With r2SCAN, we obtain for PaUCo2 (P213) an enthalpy of formation of -0.15 eV atom⁻¹.
Calculations on BaSbSe2I (Pnma) with r2SCAN+rVV10 yield a density ρ of 5.44 g cm⁻³ and an atomization energy per atom of 3.59 eV atom⁻¹.